Computed values

crystal, symmetry, system, theory, remark, electronic DOS in a window of about ±0.4 eV centered on the Fermi energy [states/eV per atom]
Ba2Ag4Bi3Sb, P-4m2, "neutral silver vacancy (V_Ag) (site 3 of 3), 30-atom host supercell", HSE06, -, 0.349
ZnIn2, Fm-3m, "neutral oxygen at an interstitial site (O_i), 24-atom host supercell", LDA, doubtful, 0.342
MgAg2Zn, Fm-3m, "magnesium-site calcium (Ca_Mg), sublattice concentration 1/8", LDA, -, 0.277
ScPdSi, Pnma, -, r²SCAN+SOC, -, 0.528